Simulation summary

Sr4Zr3O10 [I4/mmm], +2% uniaxial strain along [110], other dimensions held | r2SCAN | theoretical band gap 3.69 eV
MgAt2 [I-42d] | mTASK | theoretical smallest direct gap 5.641 eV
tetragonal silver aluminum tin telluride AgAlSnTe4 [I-4] | optB88-vdW | hole mass (harmonic mean over directions) 0.214 m_e
Mg7MnO8 [P4/mmm], -0.5% uniaxial strain along [110] | PBEsol | magnetic moment 0.31 μB/atom